{"compound": "TaS₂", "space_group": "R-3m", "method": "r²SCAN+D3", "ρ [g/cc]": 6.97, "Fermi-level density of states [per eV per atom]": 0.52, "experiment": "TaS2 (trigonal): density 7.16 g/cm³ (powder, x-ray diffraction)"}